First-principles data

When a sheet of Sn2ScBiSb2Te8 is calculated with PBEsol, the formation energy is -0.3 eV per atom.